formula  space group  case  functional  remark  result
amorphous InGaZnO4 quenched at 3 K/ps  -  O atom (bonded to 1 In, 1 Ga and 1 Zn; 2.66 Å from the defect) at interstitial H (charge -1; as a hydroxyl; nearest metals Zn at 2.4 Å, Ga at 2.5 Å, In at 2.6 Å, In at 2.7 Å and Zn at 3.0 Å)  DFT-r2SCAN  not checked against measurements; a learned potential made the glass; it may ionize in a larger cell; metals trap two of the electrons, and in HSE06 such forms are almost never as stable as charge +1; includes a lasting rearrangement of the glass; without the cell's charged background, about 0.2 eV higher per unit of positive charge; with the core hole its sign may differ  initial-state oxygen 1s core-electron binding energy minus its mean value in the film without defects 0.58 eV; initial-state ΔBE(O 1s) vs. the same atom without the defect 0.31 eV
amorphous HfO2 with an OH coverage of 6.7 nm⁻²  -  etch step *Hf + *OH + HCl(g) + H2O(g) → *Hf-Cl + H2O(g) + H2O(g) (HCl turning OH into H2O, with H2O as the proton's relay), A = 1.19 nm² per surface cell  ωB97M-V//r2SCAN+rVV10  not checked against measurements; no saddle was found; one patch of a glass that a learned potential made; the barrier from the intact adsorbed state is unknown  effective activation energy Ea,eff (largest uphill climb from any state to a later one, desorption included) 1.19 eV
fluorine-terminated (0001) surface of α-quartz SiO2 (9.7 F atoms per nm²)  -  etch step (*O)SiF3 + FNO(g) → *ONO + SiF4(g) (FNO breaking the last Si-O back bond; once the site has reacted with 1 HF), 1.44 nm² slab model  transition-state theory on rev-vdW-DF2//r2SCAN+rVV10  r2SCAN+rVV10 missed its lab check on barriers; a lower path may exist  decadic logarithm of the barrier-crossing frequency per vacant site in s⁻¹ from the gas at 1 Torr and 25 °C -16.3; decadic logarithm of the barrier-crossing frequency per vacant site in s⁻¹ from the gas at 1 Torr and 250 °C -9.3; decadic logarithm of the barrier-crossing frequency per vacant site in s⁻¹ from the gas at 1 Torr and 600 °C -5.4; log₁₀[k(25 °C)/s⁻¹] for reaction from the adsorbed complex -8.3; log₁₀[k(250 °C)/s⁻¹] for reaction from the adsorbed complex -0.4
Ru (ruthenium)  #194  migration of a substitutional Rh impurity atom into a neighboring V_Ru, 2.64 Å hop along (0.33, 0.67, 0.5) in fractional coordinates  RPBE  not checked against measurements  migration barrier 2.11 eV